Σ31 (7-32)[11-2] symmetric tilt grain boundary in bcc Mo | PBEsol (remark: not checked against measurements) | interfacial work of separation: 4.84 J/m²
fcc Rh(001) junction with an O areal density of 3.5 × 10¹⁸ m⁻² between the two Rh leads, written bottom/top, parallel close-packed rows | PBEsol (remark: the same calculation in r2SCAN missed its lab check; an idealized interface) | smallest work of separation among the possible fracture planes: 4.28 J/m²
two hcp ruthenium(0001) electrodes joined by 12.3 hydrogen atoms per square nanometre, written bottom/top, parallel close-packed rows | PBEsol (remark: the same calculation in r2SCAN missed its lab check; an idealized interface) | smallest work of separation among the possible fracture planes: 4.24 J/m²
(301)[010] symmetric tilt grain boundary in θ-CuAl2 | PBEsol (remark: not checked against measurements) | interfacial work of separation: 2.52 J/m²
fcc Cu(111) junction with an S areal density of 7.5 × 10¹⁸ m⁻² between the two Cu leads, bottom to top, close-packed rows parallel, leads twinned | PBEsol (remark: the same calculation in r2SCAN missed its lab check; an idealized interface; the parted faces rebuild; a lower structure may exist) | smallest work of separation among the possible fracture planes: 1.36 J/m²
bcc Nb Σ3[1-10](77-2)/(1 1 10) ATGB | r2SCAN (remark: not checked against measurements) | interfacial work of separation: 4.02 J/m²
the Σ9 (221)[1-10] symmetric tilt grain boundary in diamond-cubic C | HSE06 (remark: not checked against measurements) | interfacial work of separation: 8.76 J/m²
the Σ19 (331)[1-10] symmetric tilt grain boundary in rock-salt ZrN | r2SCAN (remark: not checked against measurements) | interfacial work of separation: 3.09 J/m²
the Σ41 (540)[001] symmetric tilt grain boundary in diamond-cubic Si | r2SCAN (remark: not checked against measurements; may depend on the cell's size) | interfacial work of separation: 2.75 J/m²
the Σ77 (645)[11-2] symmetric tilt grain boundary in CsCl-type IrAl | r2SCAN (remark: not checked against measurements) | interfacial work of separation: 3.35 J/m²
(11-21)[1-100] symmetric tilt grain boundary in AlB2-type TiB2 | RPBE (remark: not checked against measurements) | interfacial work of separation: 4.76 J/m²
the Σ17 (334)[1-10] symmetric tilt grain boundary in rock-salt MgO | HSE06 (remark: not checked against measurements) | interfacial work of separation: 2.82 J/m²
(11-23) twin boundary in corundum Al2O3 | r2SCAN (remark: not checked against measurements; the cut leaves faces that lie above the crystal's plain ones) | interfacial work of separation: 2.95 J/m²
C11b WSi2(110)/Cl/C11b WSi2(110) junction with 7.1 Cl atoms/nm², written bottom/top, parallel close-packed rows | r2SCAN (remark: this method missed its lab check; an idealized interface) | smallest work of separation among the possible fracture planes: 0.40 J/m²
Σ27 (552)[1-10] symmetric tilt grain boundary in CsCl-type RuAl | RPBE (remark: not checked against measurements) | interfacial work of separation: 3.12 J/m²
Σ77 (8-23)[11-2] symmetric tilt grain boundary in bcc W | r2SCAN (remark: not checked against measurements) | interfacial work of separation: 5.21 J/m²
the Σ99 (7 7 10)[1-10] symmetric tilt grain boundary in bcc Ta | r2SCAN (remark: not checked against measurements; may depend on the cell's size) | interfacial work of separation: 4.62 J/m²
m-HfO2 (103) twin boundary | HSE06 (remark: not checked against measurements; a lower structure may exist; may depend on the cell's size) | interfacial work of separation: 2.02 J/m²
the (31-41) twin boundary in hcp Re | PBEsol (remark: not checked against measurements) | interfacial work of separation: 5.56 J/m²
the (11-20) twin boundary in WC-type WC | r2SCAN (remark: not checked against measurements) | interfacial work of separation: 5.26 J/m²
bcc-Mo(110)/fcc-Cu(111) interface at an interfacial F coverage of 7.8 atoms nm⁻², stack order bottom → top, 11:14 coincidence-lattice match, strained by at most 1.7%, twist angle 4° between consecutive crystals' close-packed rows | PBEsol (remark: the same calculation in r2SCAN missed its lab check; an idealized interface) | smallest work of separation among the possible fracture planes: 1.78 J/m²
the Mo-terminated A15 Mo3Al(001) / 8.2 F atoms per nm² / AlMo2-terminated A15 Mo3Al(001) junction, listed from the bottom up, close-packed rows parallel | PBEsol (remark: the same calculation in r2SCAN missed its lab check; an idealized interface; a lower structure may exist) | smallest work of separation among the possible fracture planes: 2.22 J/m²
the (11-25) twin boundary in WC-type TaN | RPBE (remark: not checked against measurements) | interfacial work of separation: 3.10 J/m²
Σ93 (825)[11-2] symmetric tilt grain boundary in fcc Ir | r2SCAN (remark: not checked against measurements) | interfacial work of separation: 4.59 J/m²